With DFT-HSE06, we obtain for Pb₄SnS₂Se₃ in R3m a calculated smallest direct gap of 0.582 eV.
Calculations on L12 TiAl₃ in Pm-3m (+1.5% biaxial strain in the (001) plane, other dimensions held) with DFT-r2SCAN yield a calculated band gap of 0.00 eV. Experimentally, unstrained TiAl3 (phase not stated) has a band gap of 0 eV (metallic, no gap).
With PET-OMat-S (machine-learned potential), we obtain for LiNCO in R3m a volume of 11.2 Å³/atom.
Calculations on C₅FeSe₅ in C2/c with HISS yield a calculated smallest direct gap of 2.648 eV.
With MACE-MPA-0 (machine-learned potential), we obtain for IrNi3Cu3 in I4mm an elastic constant C44 of 106.2 GPa, a Poisson's ratio (Hill average) of 0.337, a longitudinal speed of sound in a polycrystal of 5.021 km/s, a transverse speed of sound in a polycrystal of 2.489 km/s and an elastic Debye temperature of 363.5 K.
With DFT-PBEsol, we obtain for GaAl₄N₂P₃ in I-4m2 (+1% uniaxial strain along [001]) an energy relative to the unstrained cell of 0.320 meV/atom and a uniaxial stress, positive in tension of 0.708 GPa.
With DFT-r2SCAN, we obtain for Ca₄Hf₃O₁₀ in I4/mmm a volume of 13.7 Å³/atom.
Calculations on Pd₆Pt in C2/m (on the lattice of Rh6Pt) with optB86b-vdW yield a density of states within about 0.2 eV of the Fermi level of 1.936 states/eV per atom.
Calculations on RbBaP in F-43m with WC yield a median energy of the optical transitions of 3.247 eV.
With PET-OMat-S+D3(BJ) (machine-learned potential), we obtain for HfSn₄S₄Se₆ in P3m1 a bulk modulus of 31 GPa.
Calculations on CdZn2Se3 in P3m1 with DFT-r2SCAN yield a calculated band gap of 1.21 eV.
With DFT-r2SCAN, we obtain for Ti₅Ag₃ in P4/mmm an elastic Debye temperature of 347.2 K.
Calculations on RhCoNi₂Cu₂ in Cm with DFT-HSE06 yield a calculated band gap of 0.00 eV.
Calculations on ordered Cd₀.₈Hg₀.₂S₀.₄Te₀.₆ in Cm with LAK (remark: doubtful: it includes the strain energy of another functional's geometry) yield a formation energy of -0.56 eV/atom.
With DFT-PBEsol, we obtain for Ag₄Au₅Zn in P2/m (-0.5% uniaxial strain along [100]) a calculated band gap of 0.00 eV.
Calculations on YGe₃ in Cmcm (at 2 GPa) with DFT-HSE06 yield an elastic Debye temperature of 381.8 K.